{"formula": "Lu3NiGa5", "sg": "P-62m, hexagonal", "xc": "phonons alone in r2SCAN, at 300 K", "mean free path of conduction electrons at 300 K with the r2SCAN meta-GGA [nm]": 11.1}
{"formula": "CrVO4-type indium phosphate", "case": "temperature: 300", "xc": "Boltzmann equation in PET-MAD (on a structure that the potential relaxed and DFT didn't)", "directionally averaged lattice contribution to the thermal conductivity at 300 K (MLFF + BTE) [W/m-K]": 8.20, "largest eigenvalue of the κl tensor at 300 K (MLIP + BTE) [W/m-K]": 11.10, "LTC in the most thermally resistive direction at 300 K from the phonon Boltzmann equation with MLIP force constants [W/m-K]": 6.40, "ratio of κL along the most conductive direction to that along the least conductive at 300 K (Boltzmann transport, ML interatomic potential)": 1.74, "directionally averaged lattice thermal conductivity κL of the isotopically pure crystal at 300 K from the phonon BTE with an ML potential [W/m-K]": 8.30, "MLIP-BTE average phonon linewidth normalized by frequency at 300 K [%]": 1.9}
{"formula": "SrHgTl2", "sg": "Cmcm, orthorhombic", "xc": "r2SCAN", "spectral width of the hyperbolic region [eV]": 0.00, "CIELAB chroma C*ab": 9, "CIE 1976 lightness (L*)": 87, "red–green coordinate a*": -3, "CIELAB b*": 8, "minimum plasma energy over polarizations [eV]": 2.60}
{"formula": "Ca2La3N3H4", "sg": "R-3m", "xc": "r2SCAN", "formation energy per atom [eV atom⁻¹]": -0.96}
{"formula": "thorium monoselenide (ThSe)", "sg": "Fm-3m, cubic", "xc": "anisotropic Eliashberg theory in PBEsol", "Tc obtained by solving the anisotropic Eliashberg equations [K]": 0.0, "experiment": "superconducting temperature = 1.7 K"}
{"formula": "BaPtAg3", "sg": "I4mm, tetragonal", "xc": "linear response in PBEsol", "λ": 0.22}
{"formula": "LaCu5P3", "sg": "Cmcm", "xc": "r2SCAN", "atomic volume [Å³ per atom]": 14.9}
{"formula": "Be(NO3)2", "sg": "I-42d", "xc": "HSE06", "calculated bandgap [eV]": 5.76}